First-principles data

The (0001) facet of V<sub>3</sub>S<sub>4</sub> (No. 176) (6.4 Å thick) was studied in PET-OMat-S (machine-learned potential), where its surface energy γ equals 0.8 J m-2.
Within SCC-DFTB (tight binding), the (0001) facet of Ag (No. 166) (21.8 Å thick) is found to have a surface energy γ of 1.1 J m-2. In the lab, Ag (Fm-3m) shows a mean surface energy of 1.12 J/m² (polycrystal).